surface step NH3(ads) → NH2(ads) + H(ads) on CsCl-structured RuSi(110) with mixed Ru/Si termination; rev-vdW-DF2 (remark: this method missed its lab check); activation energy (Ea) relative to the adsorbed reactant state: 1.44 eV; transition-state energy relative to the gas-phase reactant: 0.45 eV
surface dissociation step NHNH(ad) → 2 NH(ad) on tungsten(110); RPBE//rev-vdW-DF2; activation energy (Ea) relative to the adsorbed reactant state: 0.17 eV; transition-state energy relative to the gas-phase reactant: -2.78 eV
bond-breaking step N2H4* → NH2NH* + H* on bromine-precovered molybdenum (110), 6.2 Br nm⁻², 1.12 nm² cell; RPBE//rev-vdW-DF2; activation energy (Ea) relative to the adsorbed reactant state: 0.82 eV; reverse activation barrier from the separately adsorbed products: 1.70 eV; ETS(covered) − ETS(clean), both relative to the gas phase: 0.53 eV
the reaction N(CH3)3* → CH3N(CH2)CH3* + H* on Ni(111); RPBE//rev-vdW-DF2; activation energy (Ea) relative to the adsorbed reactant state: 1.01 eV; transition-state energy relative to the gas-phase reactant: 1.01 eV
CH2CH* → C2H2* + H* on the Sc/Si-terminated ScSi(010) surface (lattice constants c < a < b); r2SCAN+rVV10//rev-vdW-DF2 (remark: the same calculation in rev-vdW-DF2 missed its lab check); activation energy (Ea) relative to the adsorbed reactant state: 1.19 eV
decomposition of CH3N* into CH2N* and H* over the Mo/Si-terminated (110) facet of MoSi2 in its tetragonal phase; optB88-vdW//rev-vdW-DF2 (remark: the same calculation in rev-vdW-DF2 missed its lab check); activation energy (Ea) relative to the adsorbed reactant state: 0.84 eV
reaction AlH2(Cp)* → AlH2* + (Cp)* on Al-terminated Al3Ta(110); r2SCAN+rVV10//rev-vdW-DF2 (remark: the same calculation in rev-vdW-DF2 missed its lab check); activation energy (Ea) relative to the adsorbed reactant state: 1.03 eV; transition-state energy relative to the gas-phase reactant: -1.71 eV
HCN* ⟶ CH* + N* at the Si-terminated (011) facet of PtSi (lattice constants b < a < c); optB88-vdW//rev-vdW-DF2 (remark: the same calculation in rev-vdW-DF2 missed its lab check; the surface itself rearranges; a much lower path may exist); activation energy (Ea) relative to the adsorbed reactant state: 1.91 eV; transition-state energy relative to the gas-phase reactant: 0.76 eV